First-principles data

compound, system, functional, perpendicular height of indium measured from the outermost atoms of the clean surface [Å], off-site relaxation distance of indium [Å], distance between In and the closest Si atom [Å], distance between In and the closest Ti atom [Å], net Bader charge of In [e], Δr_max (host atoms) [Å]
Si/Ti-terminated TiSi(210) with one Si atom 3.4 Å below the surface replaced by In, axes b < c < a, rev-vdW-DF2, -3.26, 0.16, 2.53, 2.63, -0.80, 0.24